La2Be2O5 (C2/c), Se dopant on an O site (site 3 of 4), on 1 of 20 sublattice sites by HSE06 -> computed widest gap near the Fermi level 4.770 eV, computed gap between filled and empty levels 4.770 eV
PdCs2I2Cl4 (I4/mmm), neutral antisite I on the Cl sublattice, simulation box of 36 atoms by DD-r2SCANH -> computed widest gap near the Fermi level 1.390 eV, computed gap between filled and empty levels 1.390 eV
In2K2IBr5 (P1) by HSE06 -> density 3.562 g/cm³, mean distance to the nearest neighbour 2.891 Å, lattice constant a 8.016 Å, lattice constant b 8.072 Å, lattice constant c 8.235 Å, mean distance from I to its 4 nearest neighbours 3.335 Å
Ga2Ni5Si (I4/mmm) by HSE06 (remark: doubtful: it includes the strain energy of another functional's geometry) -> formation energy -0.36 eV per atom
RhAuIn4, (101) film, about 7 Å thick ({111} on the underlying cubic axes), with Al for the outermost In by LDA -> work function 4.20 eV
HgPb2S3 (C2/m) by PET-OMAD-S (machine-learned potential) -> volume 24.4 Å³ per atom
Ag2PtRh2Pd (C2/m) by PBEsol -> bulk modulus 203 GPa
SnSiGe2 (P-4m2), neutral antisite Ge on the Si sublattice, 32 atoms per supercell, pure elements as reference by r²SCAN -> formation energy -0.09 eV
(010)-oriented ZnHgCdSe3 surface (Cm), 10.5 Å thin film by PBEsol -> electron affinity 4.53 eV
Ag3GeS4 (I-42m), Se dopant on a S site, on 1 of 16 sublattice sites by r²SCAN -> lattice constant a 5.671 Å, lattice constant c 11.22 Å, mean distance from the doped site to its 4 nearest neighbours 2.562 Å, change in volume per atom 0.866 %
(100)-oriented Zn3Zr2 surface (P4/mbm), 9.7 Å thin film by r²SCAN -> computed band gap 0.00 eV
AlAu2Zr (Fm-3m), Nb dopant on a Zr site, on 1 of 8 sublattice sites by r²SCAN -> density of states within about 0.4 eV of the Fermi level 0.389 states/eV per atom